DFT results

dehydrated a-SiO₂ (strained, exposed Si sites, 1.4 free OH nm⁻²), N atom (bonded to 2 H and C, and to Si of the surface; donating an H bond to O) of intact adsorbed (3-aminopropyl)triethoxysilane, at a coverage of 0.69/nm²
functional: PBEsol ΔSCF on r2SCAN+rVV10 geometries
remark: its lab check passed, but had no case like this; one small patch, and a learned potential made the glass; the surface is metastable, as it has a lower form
N 1s binding energy (referenced to the vacuum level of the adsorbate-free surface, calibrated to one measured line): 406.91 eV